DFT results

compound; symmetry; case; theory; remark; result
AuAs; P4/nmm; in the unit cell of InAs; rVV10; -; lowest optical phonon frequency at Γ (imaginary shown as negative) -52.34 1/cm
SrInGa; P3m1; -; PET-MAD-S 1.6 (machine-learned potential); doubtful: it relaxed to a cell whose proportions differ from the given one's by over 8%; lowest optical phonon frequency at Γ (imaginary shown as negative) 60.05 1/cm
MgTiGa2; P4/mmm; -; PET-MAD-S 1.6 (machine-learned potential); -; lowest optical phonon frequency at Γ (imaginary shown as negative) 128.2 1/cm
SrGdZn2Ga2; P-3m1; -; r2SCAN; -; lowest optical phonon frequency at Γ (imaginary shown as negative) 81.73 1/cm
Ca2CuAuN; P4/mmm; -; PBEsol; -; "lowest optical phonon frequency at Γ (imaginary shown as negative) 45.16 1/cm; phonon-limited in-plane resistivity ρ_ab at 300 K 26.80 micro-ohm cm; phonon contribution to the c-axis resistivity at 300 K 8.421 micro-ohm cm; dimensionless electron–phonon coupling λ_el-ph 0.275; electronic mean free path ℓ at 300 K 9.954 nm"
BaMn2Bi2; P-3m1; -; HISS; not the ground state; lowest optical phonon frequency at Γ (imaginary shown as negative) 46.94 1/cm
Sr2BaIn; P4mm; -; HSE06; -; lowest optical phonon frequency at Γ (imaginary shown as negative) 50.39 1/cm
Nb3W5; Pmm2; -; PBEsol; -; "lowest optical phonon frequency at Γ (imaginary shown as negative) 101.3 1/cm; dimensionless electron–phonon coupling λ_el-ph 0.683; electronic mean free path ℓ at 300 K 2.898 nm"
CdMg6S7; R3m; -; r2SCAN; -; "lowest optical phonon frequency at Γ (imaginary shown as negative) 32.23 1/cm; average electronic part of the relative permittivity 3.971; isotropically averaged refractive index n(λ → ∞) 1.993; optical birefringence (extraordinary minus ordinary) -0.008"
ordered In0.5Al0.5P0.5Sb0.5; Pmm2; -; PBEsol; -; "lowest optical phonon frequency at Γ (imaginary shown as negative) 62.76 1/cm; average κ_L at 300 K 17.86 W m⁻¹ K⁻¹; isotopically pure lattice thermal conductivity κ_pure at 300 K, averaged over x, y and z 17.99 W m⁻¹ K⁻¹"
Bi2OS2; P4/nmm; +3% biaxial strain in the (001) plane, other dimensions held; PET-MAD-S 1.6+D3(BJ) (machine-learned potential); -; lowest optical phonon frequency at Γ (imaginary shown as negative) -79.34 1/cm
SiGe2S6; Fdd2; -; r2SCAN; -; "lowest optical phonon frequency at Γ (imaginary shown as negative) 37.06 1/cm; average electronic part of the relative permittivity 4.153; isotropically averaged refractive index n(λ → ∞) 2.038"